Ir(111) surface with a 1/4 ML (2×2) oxygen overlayer in fcc hollow sites, surface Ir atom (bonded to 9 Ir, and to C of the adsorbate; 1.2 Å below the adsorbate-free surface's top heavy atom) beside the adsorbed product of the step Pt(MeCp)Me3 → C9H15Pt* + H* (Pt(MeCp)Me3 dissociates at a C-H bond of the ring's methyl), areal coverage of 0.98 per square nanometer by RPBE ΔSCF on r²SCAN+rVV10 geometries (remark: its lab check passed, but had no case like this; the product may have lower forms) => binding energy of the Ir 4f7/2 photoemission line (zero at the Fermi level, calibrated using one measured line) 60.36 eV, XPS chemical shift of Ir 4f7/2 from the substrate component -0.45 eV